Calculated properties

## GaAlNP [P3m1, no. 156], (11-20) face, thickness t = 3.5 Å
LDA results
remark: doubtful: it includes the strain energy of another functional's geometry
surface formation energy: 0.57 J m⁻²

## GaBNSb [P3m1], (11-20) surface, 8.6 Å film
PBE results
remark: doubtful: it includes the strain energy of another functional's geometry
surface formation energy: 0.21 J m⁻²

## Ru2PtNi [Cm, no. 8], (010) face, thickness t = 8.0 Å
PBE results
remark: doubtful: it includes the strain energy of another functional's geometry
surface formation energy: 2.64 J m⁻²

## Fe3Al [Fm-3m, no. 225], (110) face, thickness t = 8.1 Å
r2SCAN results
remark: doubtful: it includes the strain energy of another functional's geometry
surface formation energy: 2.15 J m⁻²

## GaAl2PAs2 [Imm2], (100) surface, 8.0 Å film
LAK results
remark: doubtful: it includes the strain energy of another functional's geometry
surface formation energy: 0.87 J m⁻²

## Mg3P2 [P-3m1, no. 164], (11-20) face, thickness t = 6.2 Å
vdW-DF-cx results
remark: doubtful: it includes the strain energy of another functional's geometry
surface formation energy: 1.12 J m⁻²

## WMnCo2P2 [Pmn21, no. 31], (100) face, thickness t = 7.1 Å
r2SCAN results
remark: doubtful: it includes the strain energy of another functional's geometry
surface formation energy: 2.44 J m⁻²

## TiSi [Cmmm, no. 65], (010) face, thickness t = 10.5 Å
MACE-MPA-0 (machine-learned potential) results
surface formation energy: 1.23 J m⁻²

## layered LiTiO2, (11-20) face, thickness t = 7.2 Å
LDA results
remark: doubtful: it includes the strain energy of another functional's geometry
surface formation energy: 2.01 J m⁻²

## Si2CGe [R3m], (11-20) surface, 10.1 Å film
optB86b-vdW results
remark: doubtful: it includes the strain energy of another functional's geometry
surface formation energy: 0.53 J m⁻²

## HfZrO4 [P21, no. 4], (100) face, thickness t = 5.1 Å
PBE results
surface formation energy: 1.36 J m⁻²

## Mn [Fm-3m, no. 225], (110) face, thickness t = 12.4 Å
PET-OMat-S (machine-learned potential) results
surface formation energy: 2.77 J m⁻²

## Ba2N [R-3m, no. 166], (10-11) face, thickness t = 16.8 Å
PET-MAD-S 1.6 (machine-learned potential) results
surface formation energy: 0.31 J m⁻²

## delta′-Ti2N [I41/amd], (110) surface, 4.4 Å film
PET-MAD-S 1.6 (machine-learned potential) results
surface formation energy: 3.02 J m⁻²

## PdSb2 [Pa-3], (001) surface, 6.6 Å film
PBEsol results
remark: doubtful: it includes the strain energy of another functional's geometry
surface formation energy: 0.77 J m⁻²

## AlIn [P4/mmm, no. 123], (101) face, thickness t = 7.7 Å
PBE results
surface formation energy: 0.38 J m⁻²